DFT results

Formula	System	Method	Remark	Result
amorphous InGaZnO4 (cooled at 270 K/ps)	O atom (bonded to 1 In and 2 Ga; 3.01 Å from the defect) at interstitial H (charge -1; as a hydroxyl; nearest metals Zn at 2.5 Å, Ga at 2.8 Å, In at 2.9 Å, Zn at 3.0 Å and Ga at 3.1 Å)	DFT-r2SCAN	such values missed their lab check; a learned potential made the glass; metals trap two of the electrons, and in HSE06 such forms are almost never as stable as charge +1; includes a lasting rearrangement of the glass	¹⁷O quadrupolar coupling constant C_Q 5.07 MHz; quadrupolar asymmetry 0.33
amorphous In-Ga oxide (In:Ga = 3:1)	O atom (bonded to 3 In at 2.11 to 2.19 Å), defect-free, quenched sample 3	r²SCAN with semicore states	such values missed their lab check; a learned potential made the glass	¹⁷O quadrupolar coupling constant C_Q 4.51 MHz
amorphous In-Ga-Zn oxide (In:Ga:Zn = 1:1:2)	O atom (bonded to 1 In and 3 Zn; 2.92 Å from the defect) at an O vacancy holding one H (charge -1; as H on metal; the missing O was bonded to 2 In and 2 Zn; nearest metals In at 1.7 Å, Zn at 1.9 Å, Zn at 2.0 Å, Zn at 2.6 Å and Zn at 3.3 Å)	LAK on r²SCAN geometries	such values missed their lab check; a learned potential made the glass; it may ionize in a larger cell; metals trap two of the electrons, and in HSE06 such forms are almost never as stable as charge +1; includes a lasting rearrangement of the glass	¹⁷O quadrupolar coupling constant C_Q 1.19 MHz
a-In–Ga–Zn–O with cation ratio In:Ga:Zn = 2:1:1	O atom (bonded to 3 In and 1 Zn; 3.38 Å from the defect) at interstitial H (charge -1; as a hydroxyl; nearest metals Zn at 2.5 Å, Ga at 2.8 Å, In at 2.8 Å, In at 3.0 Å and In at 3.0 Å)	LAK on r²SCAN geometries	such values missed their lab check; a learned potential made the glass; it may ionize in a larger cell; metals trap two of the electrons, and in HSE06 such forms are almost never as stable as charge +1	¹⁷O quadrupolar coupling constant C_Q -2.34 MHz
a-In–Ga–Zn–O with cation ratio In:Ga:Zn = 3:2:1	O atom (bonded to 2 In and 1 Ga; to 2 In, 1 Ga and 1 Zn without the defect; 2.67 Å from the defect) at an O vacancy (charge 0; the missing O was bonded to 2 In and 1 Zn; nearest metals In at 1.6 Å, In at 2.3 Å, Ga at 2.8 Å, Zn at 2.9 Å and Ga at 3.4 Å)	DFT-r2SCAN	such values missed their lab check; a learned potential made the glass; the sign means little, as η is near 1	¹⁷O quadrupolar coupling constant C_Q 4.03 MHz; quadrupolar asymmetry 0.92
a-In–Ga–Zn–O with cation ratio In:Ga:Zn = 10:1:1	O atom (bonded to 4 In; 3.23 Å from the defect) at interstitial H (charge -1; as H on metal; nearest metals In at 1.9 Å, In at 2.2 Å, In at 2.5 Å, In at 3.4 Å and In at 3.6 Å)	LAK on r²SCAN geometries	such values missed their lab check; a learned potential made the glass; usually not the lowest form at this charge; includes a lasting rearrangement of the glass	¹⁷O quadrupolar coupling constant C_Q 1.67 MHz
non-crystalline Ga<sub>2</sub>O<sub>3</sub>	O atom (bonded to 3 Ga; 3.83 Å from the defect) at interstitial H (charge +1; as a hydroxyl; nearest metals Ga at 2.3 Å, Ga at 2.4 Å, Ga at 2.4 Å, Ga at 2.8 Å and Ga at 3.0 Å)	HSE06 on r²SCAN geometries	such values missed their lab check; a learned potential made the glass	¹⁷O quadrupolar coupling constant C_Q 5.41 MHz
amorphous In-Ga oxide (In:Ga = 1:2)	O atom (bonded to 3 Ga; 3.10 Å from the defect) at an O vacancy (charge +2; the missing O was bonded to 1 In and 2 Ga; nearest metals Ga at 1.7 Å, Ga at 1.9 Å, In at 2.2 Å, In at 3.2 Å and Ga at 3.5 Å)	HSE06 on r²SCAN geometries	such values missed their lab check; a learned potential made the glass	¹⁷O quadrupolar coupling constant C_Q 6.03 MHz